With optB88-vdW, we obtain for ordered Ge<sub>0.5</sub>Si<sub>2.5</sub>N<sub>4</sub> [I-4, tetragonal] a mean electron effective mass of 0.64 electron masses.
With PBE, we obtain for alpha-molybdenum disilicide (uniaxial strain ∥ [110]: +1.6%) a lattice constant a of 3.241 Å, a lattice constant c of 7.855 Å, a density of 6.125 g/cm³, a mean distance to the nearest neighbour of 2.598 Å, a shortest distance from Si to its first shell of neighbours of 2.589 Å and a longest distance from Si to its first shell of neighbours of 2.671 Å. In experiments on unstrained MoSi2 (MoSi2 type, I4/mmm), a = 3.203, c = 7.855 Å. In experiments on unstrained MoSi2 (tetragonal, I4/mmm), the density is 6.24 g/cm³ (theoretical density).
Calculations on TiCrCSi [R3m, rhombohedral] (using the TiMoCSi cell parameters) with r2SCAN yield a mean distance to the nearest neighbour of 2.202 Å and a mean distance from the Cr site to its 3 nearest neighbours of 2.023 Å.
With PBE, we obtain for Ag [Fm-3m] (at 7.5 GPa) a density of states within about 0.2 eV of the Fermi level of 0.261 states/eV per atom, a mean Fermi velocity of 14.26 10⁵ m/s, a Drude plasma energy (mean over directions) of 9.257 eV and a resistivity times mean free path, ρλ (mean over directions) of 8.315 10⁻¹⁶ Ω m². Experimentally, Ag (Fm-3m) at ambient pressure has a plasma energy of 9.1 eV (300 K, infrared Drude fit).